Computed values

1. chlorinated (-111) facet of m-HfO2 carrying 9.2 Cl per square nanometre, reaction Hf(CH3CN)* + 4 Cl* → Hf vacancy + HfCl4(CH3CN)(g) at a top Hf atom (originally bonded to 4 O and 3 Cl), cell area 1.31 nm²: HSE06-D3(BJ)//r²SCAN+rVV10 (remark: not checked against measurements; includes the strain of a crowded layer; may include a rearrangement of the surface) energy required for desorption of the etch product 2.29 eV
2. (10-14) facet of NiCl2, reaction Ni(Me2amd)2* → Ni vacancy + Ni(Me2amd)2(g) (Me2amd = N,N'-dimethylacetamidinate) at a top Ni atom (originally bonded to 5 Cl), cell area 1.44 nm²: rev-vdW-DF2//r²SCAN+rVV10 (remark: not checked against measurements; its electronic state is in doubt) energy required for desorption of the etch product 2.45 eV
3. amorphous Al2O3 with 7.2 F per nm², reaction Al(OCH3)2* + F* → Al vacancy + AlF(OCH3)2(g) at a top Al atom (originally bonded to 2 O and 2 F), 1.11 nm² cell: r²SCAN+rVV10 (remark: not checked against measurements; one patch of a glass that a learned potential made; the surface is metastable, as it has a lower form) energy required for desorption of the etch product 3.67 eV
4. α-AlF3(11-20) slab, reaction AlH* + 2 F* → Al vacancy + AlHF2(g) at a top Al atom (originally bonded to 5 F), cell area 1.39 nm²: rev-vdW-DF2//r²SCAN+rVV10 (remark: not checked against measurements) energy required for desorption of the etch product 3.41 eV
5. surface-fluorinated β-Ga2O3(010), 11.6 F nm⁻², reaction Ga(OH)* + 2 F* → Ga vacancy + GaF2(OH)(g) at a top Ga atom (originally bonded to 3 F and 2 O), cell area 1.37 nm²: rev-vdW-DF2//r²SCAN+rVV10 (remark: not checked against measurements; the surface is metastable, as it has a lower form) energy required for desorption of the etch product 4.25 eV
6. (100) surface of HfF4 with one extra HfF4 unit, reaction HfCl* + 3 F* → HfF3Cl(g) at the added Hf atom (originally bonded to 6 F), cell area 1.52 nm²: ωB97M-V//r²SCAN+rVV10 (remark: not checked against measurements) energy required for desorption of the etch product 2.10 eV